First-principles data

Crystal; Space group; System; Method; Result; measured
Al6PAs5; Cm; neutral As vacancy (site 3 of 5), 24-atom cell, from the pure elements; DFT-PBE; energy of formation 3.74 eV; -
Ta4BC; I422; -; DFT (r2SCAN); volume per atom 13.2 Å3/atom; -
2H-WTe2; P63/mmc; -; rVV10; computed band gap Eg 0.80 eV; WTe2 (1T', 6-layer polytype): band gap = 0.06 eV (quantum spin Hall monolayer on bilayer graphene/6H-SiC, scanning tunneling spectroscopy)
GaIn3O6; R3; -; MACE-MPA-0 (machine-learned potential); volume per atom 12.3 Å3/atom; -
KH; Fm-3m; (110) surface, 4.0 Å film; hybrid DFT (HSE06); computed band gap Eg 3.35 eV; -
CoNiGeSi3; R3m; (11-20) surface, 7.7 Å film; PET-OMat-S (machine-learned potential); surface formation energy 1.28 J/m²; -
rock-salt ZnO; Fm-3m; (110) surface, 6.0 Å film; DFT-PBEsol; EA 5.24 eV; ZnO (P63mc): electron affinity = 4.35 eV (approximate)
TiSi (titanium monosilicide); Cmmm; (010) slab, 8.4 Å film; DFT-PBEsol; electronic density of states near the Fermi level (within about 0.2 eV) 0.879 states/eV per atom; -